Simulation summary

When monoclinic Ta₅Ag (#10) is calculated with DFT-r2SCAN, the calculated band gap E_g is 0.00 eV.
When tetragonal NaCd₂InS₄ (#121) is calculated with DFT-HSE06, the calculated band gap E_g is 2.55 eV.
We ran evGW0@r2SCAN on In2GaAlP4 (Pmm2) and found that its calculated band gap E_g is 2.15 eV. When Al0.25Ga0.25In0.5P (alloy, F-43m) is measured, the band gap is 2.25 eV (disordered alloy, at direct-indirect crossover composition).
We ran DFT-HSE06 on cubic InN (indium mononitride) (#216) ((001) biaxial strain, ε_∥ = +2.4%, ε_⊥ = 0) and found that its calculated band gap E_g is 0.24 eV. As measured, unstrained InN (zincblende, F-43m) has a band gap of 0.61 eV (direct).
We ran LDA (VWN) on tetragonal ZrPdGe₂ (#129) (constrained to the ZrAuGe₂ lattice) and found that its calculated band gap E_g is 0.00 eV.
When orthorhombic ordered CaSe₀.₂₅Te₀.₇₅ (#65) is calculated with DFT-HSE06, the calculated band gap E_g is 2.33 eV.
We ran B1WC on Ga2S3 (Imm2) (+1% biaxial strain in the (001) plane) and found that its calculated band gap E_g is 2.51 eV. In experiments on unstrained Ga2S3 (Cc), the band gap is 2.8 eV.
When tetragonal ZnInAlS₄ (#82) ((100) biaxial strain, ε_∥ = +3%, ε_⊥ = 0) is calculated with DD-RSH-CAM, the calculated band gap E_g is 3.71 eV.